DFT results

bare W(110) surface, reaction HfCp(NMe2)3 → C11H22HfN3* + H* (by C-H scission; HfCp(NMe2)3 = (cyclopentadienyl)tris(dimethylamido)hafnium) at a full inhibitor layer of hexanethiol (bound by HexSH → C6H13S* + ½ H2; 6.1 per nm²), 1.48 nm² cell, gas at 10 Pa by transition-state theory on r2SCAN+rVV10 (remark: not checked against measurements; from a constrained structure, not a true saddle; other bonds change too; the inhibitors move aside, over an unknown barrier; with estimated vibrations) → log10 of the frequency factor for reaction of the adsorbed molecule in s⁻¹ at 250 °C 8.2, log10[k(250 °C)/s⁻¹] for the adsorbed precursor state reacting -99.3